DFT results

Li₂Ca(SO₄)₂ [C2/c, #15], gap: G0W0 by the Bethe-Salpeter equation (on r²SCAN's bands) => S_1 exciton binding energy (BSE) 1.290 eV, energy of the first bright exciton relative to the lowest singlet exciton 606 meV, offset above S_1 of the lowest singlet exciton that is not optically dark 213 meV, singlet–triplet energy gap ΔE_ST 243.9 meV
wolframite-type MgWO4 [P2/c] by the Bethe-Salpeter equation (on r²SCAN's bands) => S_1 exciton binding energy (BSE) 1.190 eV, energy of the first bright exciton relative to the lowest singlet exciton 136 meV, offset above S_1 of the lowest singlet exciton that is not optically dark 136 meV, first bright exciton's total oscillator strength 1.34 per nm³, polarization-maximized oscillator strength of the lowest bright excitonic transition 4.0 per nm³, singlet–triplet energy gap ΔE_ST 281.6 meV
Rb₄PtZnO₂ [C2/m, #12] by the Bethe-Salpeter equation (on r²SCAN's bands) => S_1 exciton binding energy (BSE) 0.752 eV, energy of the first bright exciton relative to the lowest singlet exciton 309 meV, offset above S_1 of the lowest singlet exciton that is not optically dark 0.000 meV, singlet–triplet energy gap ΔE_ST 272.5 meV
Ca₂RuBr₆ [P3̄1m, #162] by the Bethe-Salpeter equation (on r²SCAN's bands) => S_1 exciton binding energy (BSE) 1.758 eV, singlet–triplet energy gap ΔE_ST 469.0 meV
calcium silicon nitride [Cc, #9], gap: G0W0 by the Bethe-Salpeter equation (on r²SCAN's bands) => S_1 exciton binding energy (BSE) 0.632 eV, energy of the first bright exciton relative to the lowest singlet exciton 75 meV, offset above S_1 of the lowest singlet exciton that is not optically dark 0.000 meV, first bright exciton's total oscillator strength 0.65 per nm³, polarization-maximized oscillator strength of the lowest bright excitonic transition 1.9 per nm³, singlet–triplet energy gap ΔE_ST 121.2 meV
Li13(PNO3)(PO4)3 [Pm], gap: G0W0 by the Bethe-Salpeter equation (on r²SCAN's bands) => S_1 exciton binding energy (BSE) 0.893 eV, offset above S_1 of the lowest singlet exciton that is not optically dark 0.000 meV, singlet–triplet energy gap ΔE_ST 40.6 meV
thallium monofluoride [Fm3̄m, #225] by the Bethe-Salpeter equation (on r²SCAN's bands) => S_1 exciton binding energy (BSE) 0.200 eV, energy of the first bright exciton relative to the lowest singlet exciton 0.000 meV
Th2O2NF [R3m] by the Bethe-Salpeter equation (on r²SCAN's bands) => S_1 exciton binding energy (BSE) 0.687 eV, energy of the first bright exciton relative to the lowest singlet exciton 324 meV, singlet–triplet energy gap ΔE_ST 91.5 meV
zircon-type calcium chromate(VI) by the Bethe-Salpeter equation (on r²SCAN's bands) => S_1 exciton binding energy (BSE) 2.035 eV, energy of the first bright exciton relative to the lowest singlet exciton 528 meV, offset above S_1 of the lowest singlet exciton that is not optically dark 528 meV, first bright exciton's total oscillator strength 0.27 per nm³, polarization-maximized oscillator strength of the lowest bright excitonic transition 0.8 per nm³, singlet–triplet energy gap ΔE_ST 432.2 meV
Rb₂CaH₄ [I4/mmm, #139] by the Bethe-Salpeter equation (on r²SCAN's bands) => S_1 exciton binding energy (BSE) 1.117 eV, energy of the first bright exciton relative to the lowest singlet exciton 0.000 meV, offset above S_1 of the lowest singlet exciton that is not optically dark 0.000 meV, first bright exciton's total oscillator strength 3.42 per nm³, polarization-maximized oscillator strength of the lowest bright excitonic transition 5.1 per nm³, singlet–triplet energy gap ΔE_ST 404.6 meV
NaNO [C2/m, #12] by the Bethe-Salpeter equation (on r²SCAN's bands) => S_1 exciton binding energy (BSE) 2.257 eV, energy of the first bright exciton relative to the lowest singlet exciton 748 meV, singlet–triplet energy gap ΔE_ST 1324.7 meV
Sn2(BF4)F3 [P3m1] by the Bethe-Salpeter equation (on r²SCAN's bands) => S_1 exciton binding energy (BSE) 1.324 eV, energy of the first bright exciton relative to the lowest singlet exciton 0.000 meV, first bright exciton's total oscillator strength 10.63 per nm³, polarization-maximized oscillator strength of the lowest bright excitonic transition 15.9 per nm³, singlet–triplet energy gap ΔE_ST 1428.5 meV